Computed values

Task: estimate the DFT-r2SCAN result for the GeS2Sc4(130) surface (Cmcm) (remark: on (130), with the saddle 0.29 eV below the gas).
Answer: dissociative adsorption barrier of gas-phase NH3 (r2SCAN) 0.00 eV

Q: What does DFT-r2SCAN give for Mg6Sn2Sr (P4/mmm)?
A: The ρ is 3.37 g/cm³, the formation energy ΔE_cp relative to the most competing phases is 49 meV atom⁻¹, the cohesive energy is 2.33 eV/atom and the DOS at the Fermi level is 0.30 per eV per atom.

Task: estimate the r2SCAN+rVV10 result for Bi2Se4Tl (R-3m).
Answer: ρ 7.89 g/cm³, formation energy ΔE_cp relative to the most competing phases 65 meV atom⁻¹, cohesive energy 2.99 eV/atom and DOS at the Fermi level 0.75 per eV per atom

Q: What does the study of a defect (r2SCAN, against HSE06's band edges) give for interstitial P in Ba3Mo2O9 (R-3c)?
A: The E_form (mid-gap Fermi level, growth conditions favoring the defect) is 2.59 eV and the midgap interstitial formation energy E_form relative to the elemental phase is -0.47 eV.

Q: What does DFT-r2SCAN give for FeMg7O16 (R-3)?
A: The rigidity modulus is 89 GPa and the Young modulus is 221 GPa.

Task: estimate the DFT-r2SCAN result for the (31-1) surface of Cd2Ge2AsP3 (C2).
Answer: surface formation energy 0.76 J/m²

In experiments on Zn0.8Mg0.2O (alloy, wurtzite, P63mc), the optical gap is 3.75 eV (film, 300 K, nominal composition, Mg fraction 0.1725 by EDX, Tauc plot of absorption).
Q: What does DFT-HSE06 give for MgO5Zn4 (Cmc2_1)?
A: The theoretical electronic band gap is 2.95 eV.

Q: What does r2SCAN+rVV10 give for SrAg2SnS4 (I222)?
A: The bulk modulus K is 47 GPa.

Q: What does DFT-r2SCAN give for Hg7Te16Tl16W (P1)?
A: The rigidity modulus is 6 GPa and the Young modulus is 15 GPa.

Task: estimate the r2SCAN+rVV10, against HSE06's band edges result for interstitial H in PrVO4 (P21/c) (remark: 4f levels left out).
Answer: depth of the defect's deepest level from the nearer band edge 1.32 eV, defect donor level below the conduction band edge 1.32 eV, acceptor energy level E_A measured from the top of the valence band 4.75 eV and E_f(H_i⁺, E_F = E_VBM) -2.31 eV

Task: estimate the DFT-r2SCAN result for CaCuPd (Pnma).
Answer: total magnetic moment per atom 0.00 μ_B/atom

Q: What does HSE06 with spin-orbit coupling where it matters, at 300 K give for Bi3O7Ta (C222_1)?
A: The density of states effective mass for electrons m_de with the HSE06 hybrid functional is 2.73 mₑ.

Q: What does a hydrogen-like model (on r2SCAN+rVV10's band mass) give for a Cu interstitial in Bi4Se7Si (P-3m1) (remark: a hydrogen-like estimate)?
A: The defect donor level below the conduction band edge is 0.00 eV.

Q: What does the study of doping limits (r2SCAN, against HSE06's band edges) give for In2PSb (P-4m2)?
A: The p-type Fermi-level pinning energy above the valence-band maximum is -0.66 eV and the n-type dopability limit below the conduction-band minimum (CBM) is -0.99 eV.

Q: What does RPBE give for the G-phase Ge7Hf6Ni16(110) surface?
A: The OH adsorption energy (RPBE) is -1.83 eV, the RPBE-calculated chlorine adsorption energy ΔE_Cl* is -2.22 eV and the ΔE_Cl* − ΔE_OH* from RPBE is -0.389 eV.

Q: What does DFT-HSE06 give for CsKS (P4/nmm)?
A: The theoretical electronic band gap is 3.42 eV.